* Cd4Al3GaBi4Te4 [R3m]: DFT-r2SCAN excess enthalpy over a mechanical mixture of R3m CdGaBiTe and R3m CdAlBiTe 1.007 meV/atom
* Cd4AlGa3Bi4Te4 [R3m]: BEEF-vdW (remark: doubtful: it includes the strain energy of another functional's geometry) excess enthalpy over a mechanical mixture of R3m CdGaBiTe and R3m CdAlBiTe 0.608 meV/atom